{"compound": "Nb3S4", "space_group": "P63/m", "system": "La substituting for Nb, 8.33% La", "method": "hybrid DFT (HSE06)", "density of states within about 0.4 eV of the Fermi level [states/eV per atom]": 0.198}
{"compound": "V6IrAl", "space_group": "Pm-3", "system": "Ru substituting for Ir, 1 in 4", "method": "r2SCAN+SOC", "density of states within about 0.4 eV of the Fermi level [states/eV per atom]": 0.857}
{"compound": "CuGeInO4", "space_group": "Cc, #9", "method": "DFT (r2SCAN)", "lattice constant a [Å]": 6.556, "lattice constant b [Å]": 10.32, "lattice constant c [Å]": 6.203}
{"compound": "Pd13Te3", "space_group": "Fd-3m, #227", "system": "Cd-on-Pd substitution (CdPd) (next to 10 Pd and 4 Te), 1 out of 26", "method": "r2SCAN+SOC", "density of states within about 0.4 eV of the Fermi level [states/eV per atom]": 0.549}
{"compound": "In4PoRb4Te3", "space_group": "Cm, #8", "method": "BEEF-vdW", "calculated band gap [eV]": 0.00}
{"compound": "FePPdPt4", "space_group": "P4/mmm, #123", "system": "neutral O at an interstitial site (O_{i}), 28-atom host supercell, chemical potentials taken from the elemental phases", "method": "DFT-PBEsol", "remark": "not the ground state", "defect formation energy [eV]": 1.55}
{"compound": "NaTaBr6", "space_group": "C2/m", "method": "HISS+SOC", "remark": "doubtful", "mean electron mass [electron masses]": 1.51}
{"compound": "Cd2HgSeTe2", "space_group": "Cm", "system": "(010) surface, 9.0 Å film", "method": "hybrid DFT (HSE06)", "calculated band gap [eV]": 1.82}
{"compound": "inverse Heusler CoFe2Ge", "system": "Pd-on-Co substitution (PdCo), 1 out of 8", "method": "DFT (LDA)", "density of states within about 0.4 eV of the Fermi level [states/eV per atom]": 0.785, "spin polarisation near the Fermi level [%]": -22.05, "net spin moment of the cell [μB]": 39.08, "largest spin moment on one atom [μB]": 2.501}
{"compound": "AlCuMg3PtY3", "space_group": "P3, #143", "system": "neutral Al-on-Mg antisite (AlMg), 27-atom supercell", "method": "DFT (r2SCAN)", "mean outward shift of the defect site's first shell of neighbours [Å]": -0.057, "largest shift of a host atom [Å]": 0.189}
{"compound": "chalcopyrite CdGeAs2", "space_group": "I-42d", "system": "Pt substituting for Ge, 1 in 8", "method": "DFT (r2SCAN)", "substitution energy [eV]": 0.89}
{"compound": "2H-CuO2Sc", "space_group": "P63/mmc, #194", "system": "Au-on-Sc substitution (AuSc), 1 out of 8", "method": "DFT (r2SCAN)", "calculated widest gap near the Fermi level [eV]": 1.459, "calculated gap between filled and empty levels [eV]": 0.340, "experiment": "undoped CuO2Sc (phase not stated): optical gap = 3.3 eV"}
{"compound": "Cu4PtTi", "space_group": "F-43m, #216", "system": "Hf-on-Ti substitution (HfTi), 1 out of 4", "method": "PBEsol+DMFT", "largest lasting moment of a d shell in the paramagnet [μB]": 0.101, "largest instantaneous moment of a d shell [μB]": 1.647}
{"compound": "Ba6N6OOsRu", "space_group": "R3, #146", "method": "PBEsol+DMFT", "largest lasting moment of a d shell in the paramagnet [μB]": 0.754, "largest instantaneous moment of a d shell [μB]": 1.668}
{"compound": "BCo4La", "space_group": "P6/mmm, #191", "system": "Zr-on-La substitution (ZrLa) (18-fold site), 1 out of 6", "method": "DFT (r2SCAN)", "density of states within about 0.4 eV of the Fermi level [states/eV per atom]": 0.769, "spin polarisation near the Fermi level [%]": -49.54, "net spin moment of the cell [μB]": 24.23, "largest spin moment on one atom [μB]": 1.919}
{"compound": "Ag2HfCl6", "system": "neutral Hf vacancy in a sheet, 36-atom cell", "method": "DFT (r2SCAN)", "calculated widest gap near the Fermi level [eV]": 2.252, "calculated gap between filled and empty levels [eV]": 0.000}